Computed values

Compound; Symmetry; Case; Theory; Result
magnesium tin nitride MgSnN2; R3m, no. 160; -; r2SCAN; "lowest Γ-point phonon frequency excluding acoustic modes (imaginary reported as negative) 127.6 cm-1; average κL at room temperature 62.41 W m⁻¹ K⁻¹; phonon thermal conductivity κph in the plane normal to c at room temperature 74.67 W m⁻¹ K⁻¹; isotropic average of the lattice thermal conductivity tensor at room temperature in the absence of isotopic disorder 73.97 W m⁻¹ K⁻¹"
SrAg2PbS4; I-42m; -; r2SCAN; lowest Γ-point phonon frequency excluding acoustic modes (imaginary reported as negative) 59.54 cm-1
MgLa2Y intermetallic; P4mm, no. 99; (001) in-plane biaxial strain of +1.6%, no out-of-plane cell relaxation; r2SCAN; lowest Γ-point phonon frequency excluding acoustic modes (imaginary reported as negative) 62.32 cm-1
rubidium tin zinc telluride Rb2SnZn2Te4; C2/m, no. 12; -; PET-MAD-S 1.6 (machine-learned potential); lowest Γ-point phonon frequency excluding acoustic modes (imaginary reported as negative) 41.98 cm-1
hafnium iridium aluminum silicide Hf3IrAl3Si2; P-62m, no. 189; -; PBEsol; "lowest Γ-point phonon frequency excluding acoustic modes (imaginary reported as negative) 69.47 cm-1; phonon contribution to the basal-plane electrical resistivity at room temperature 109.4 uOhm cm; c-axis ρe-ph at room temperature 190.6 uOhm cm; electron-phonon mass enhancement parameter λ 1.103; electronic mean free path ℓ at room temperature 2.191 nm"
scandium indium aluminum nitride ScInAl2N4; P-4m2, no. 115; under 15 GPa; r2SCAN; "lowest Γ-point phonon frequency excluding acoustic modes (imaginary reported as negative) 108.3 cm-1; average κL at room temperature 67.27 W m⁻¹ K⁻¹; phonon thermal conductivity κph in the plane normal to c at room temperature 90.17 W m⁻¹ K⁻¹; phonon thermal conductivity along the c-axis at room temperature 21.49 W m⁻¹ K⁻¹; isotropic average of the lattice thermal conductivity tensor at room temperature in the absence of isotopic disorder 67.53 W m⁻¹ K⁻¹"
Ti2Rh intermetallic; I4/mmm, no. 139; (100) biaxial strain, ε = +0.5%; PET-MAD-S 1.6 (machine-learned potential); lowest Γ-point phonon frequency excluding acoustic modes (imaginary reported as negative) 181.5 cm-1
GaAsSSe3; P1; -; PBEsol; lowest Γ-point phonon frequency excluding acoustic modes (imaginary reported as negative) 40.85 cm-1
Al2Ga2Te5Se; Cm, no. 8; -; rVV10; lowest Γ-point phonon frequency excluding acoustic modes (imaginary reported as negative) 33.19 cm-1
Pd7Au; Fm-3m; -; r2SCAN; lowest Γ-point phonon frequency excluding acoustic modes (imaginary reported as negative) 86.27 cm-1
Cs4Au2BiSb; Amm2; -; HSE06; lowest Γ-point phonon frequency excluding acoustic modes (imaginary reported as negative) 23.19 cm-1
CdNaAgSiS4; I-4, no. 82; -; Hartree-Fock; lowest Γ-point phonon frequency excluding acoustic modes (imaginary reported as negative) 51.62 cm-1
Pb4SSe2Te; P4/mmm, no. 123; (001) in-plane biaxial strain of +1%, no out-of-plane cell relaxation; PBEsol; lowest Γ-point phonon frequency excluding acoustic modes (imaginary reported as negative) -60.06 cm-1
magnesium oxide MgO2; Pa-3, no. 205; (001) biaxial strain, ε = -0.5%; PBEsol+D3(BJ); "lowest Γ-point phonon frequency excluding acoustic modes (imaginary reported as negative) 215.4 cm-1; mean clamped-ion dielectric constant 3.054; static refractive index n(0) averaged over directions 1.748"
L1₂-ordered AgPt3; -; under uniaxial strain of +0.8% in the [001] direction; r2SCAN; lowest Γ-point phonon frequency excluding acoustic modes (imaginary reported as negative) 117.9 cm-1
strontium thorium sulfide Sr2ThS4; Cmmm, no. 65; -; PBEsol; "lowest Γ-point phonon frequency excluding acoustic modes (imaginary reported as negative) 47.12 cm-1; mean clamped-ion dielectric constant 4.598; static refractive index n(0) averaged over directions 2.144"